Simulation summary

## olivine-type AsFeLiO₄
WC results
remark: not the ground state
largest atomic spin magnetic moment: 3.501 Bohr magnetons

## IrNiSi₂Ti₂ [Pmn2₁], (1 0 0) facet, 3.7 Å slab
DFT-PBEsol results
mean density of states in a window of roughly ±0.2 eV centred on E_F: 1.016 states/eV per atom

## cubic CNb, (0 0 1) facet, 13.5 Å slab
DFT-r2SCAN results
mean density of states in a window of roughly ±0.2 eV centred on E_F: 0.320 states/eV per atom

## O₄RuW [Cmmm], (1 0 0) facet, 10.1 Å slab
DFT-PBEsol results
mean density of states in a window of roughly ±0.2 eV centred on E_F: 0.621 states/eV per atom

## As₂Pd [Pa-3], (0 0 1) facet, 6.1 Å slab
DFT-r2SCAN results
remark: doubtful: the gap is so narrow that the bands may be crossed or inverted
theoretical smallest valence-to-conduction band gap at the same k-point: 0.366 eV

## PdAg3 [I4/mmm], (100) surface, 8.2 Å film
DFT-PBEsol results
mean density of states in a window of roughly ±0.2 eV centred on E_F: 0.294 states/eV per atom

## B₆Th [Pm-3m], neutral V_B, periodic cell with 28 atoms
DFT-PBEsol results
mean density of states in a window of roughly ±0.4 eV centred on E_F: 0.185 states/eV per atom

## L12 PdPt₃, (1 1 1) facet, 6.9 Å slab
DFT-PBE results
mean density of states in a window of roughly ±0.2 eV centred on E_F: 2.176 states/eV per atom

## cubic CdF₂
HSE06@PBE results
theoretical E_gap: 4.92 eV
measured: band gap = 8.0 eV (approximate value)

## BiIn₅Sb₄ [Imm2], Se_Sb (site 2 of 2), 25% Se-doped
DFT-PBEsol results
length of lattice vector a: 4.712 Å
b lattice parameter: 23.09 Å
c: 6.447 Å
average bond length at the dopant site (4 nearest neighbors): 2.762 Å
change in cell volume per atom: -0.690 %

## InCu3O2 [P2], (100) surface, 4.5 Å film
DFT (LDA) results
remark: doubtful: it includes the strain energy of another functional's geometry
surface energy: 0.74 J/m^2

## Ge₂SiSn [P3m1], (11-20) facet, 8.2 Å layer with hydrogen surface passivation
MACE-MPA-0 (machine-learned potential) results
E_surf with the bulk solid and H₂ molecules as reference states: 0.257 J/m^2